B3-type GaN with cation-site occupancies of 12.5% Li and 25% Ti, unstressed, disorder represented by a single Ga30Ti12Li6N48 quasirandom cell; r²SCAN+rVV10; average AIM (Bader) charge of Ga: 1.63 e; average AIM (Bader) charge of Li: 0.87 e; average AIM (Bader) charge of Ti: 2.02 e; average AIM (Bader) charge of N: -1.64 e
one Zn atom on suspended single-layer 1H-MoTe2 with one O substituting for Te on the upper side, where the adatom comes to rest after approaching the upper face; r²SCAN+rVV10; q_Bader(Zn): 0.21 e; Hirshfeld-partitioned spin magnetization on Zn: 0.00 μ_B; total magnetic moment: 0.0 μ_B; nearest-neighbour Zn–O distance: 2.19 Å
interstitial H in amorphous In2O3 (in cells of 150 atoms), charge -1, H bonded to an O whose In neighbours lie at 2.09 and 2.16 Å, next O at 2.24 Å from the H; r2SCAN (remark: a learned potential made the glass; this method's wavenumbers just missed their lab check); harmonic wavenumber of the O–H stretching mode: 3692 cm-1; r(O–H): 0.968 Å; net Bader charge of H: 0.58 e
a-InGaZnO (In:Ga:Zn = 1:1:2), O atom (of those within 4 Å) whose 1s level changes most at an O vacancy (charge 0); r²SCAN with a full core hole (remark: such values missed their lab check; a learned potential made the glass; some sites may ionize in a larger cell; some sites aren't minima in HSE06; some sites include a lasting rearrangement of the glass); chemical shift of the O K-edge NEXAFS onset from the same atom's defect-free value, mean across 32 sites: -0.16 eV; shift in the O K-edge onset energy relative to the same atom in the defect-free structure, lowest value among 32 sites: -0.74 eV; highest value over 32 sites of the oxygen K-edge X-ray absorption onset shift, referenced to the same atom without the defect: 0.80 eV; 1σ dispersion of the change in onset position of the oxygen K absorption edge over 32 sites: 0.37 eV; shift in the O K-edge absorption threshold from that of the same atom with no defect, average of the 4 sites with bonds to 2 gallium and 1 zinc atoms: -0.14 eV; shift in the O K-edge absorption threshold from that of the same atom with no defect, average of the 3 sites with bonds to 1 gallium and 3 zinc atoms: -0.10 eV